With PET-OMat-S (machine-learned potential), we obtain for Co3Al2 (space group R-3m) a volume per atom of 12 A^3/atom.

With DFT-LDA, we obtain for GaNi5P (space group P4/mmm) (-1.6% equibiaxial strain in (100)) a volume per atom of 11 A^3/atom.

Calculations on Al3In4Sb7 (space group R3m) (+3% equibiaxial strain in (0001)) with HSE06 hybrid DFT yield a volume per atom of 34 A^3/atom.

Calculations on Y4GeBiSe2 (space group Imma) (-3% equibiaxial strain in (001)) with r2SCAN meta-GGA yield a volume per atom of 25 A^3/atom.

With PET-OMat-S (machine-learned potential), we obtain for CrZr2NbN4 (space group I-4m2) a volume per atom of 11 A^3/atom.

With DFT (PBEsol), we obtain for ordered In0.25Al0.75As0.125P0.125Sb0.75 (space group Cm) (-1.5% equibiaxial strain in (001)) a volume per atom of 28 A^3/atom.

Calculations on Ni2PtRu7 (space group P3m1) with r2SCAN meta-GGA yield a volume per atom of 13 A^3/atom.

Calculations on FePt2Ge (space group Fm-3m) with r2SCAN meta-GGA yield a volume per atom of 15 A^3/atom.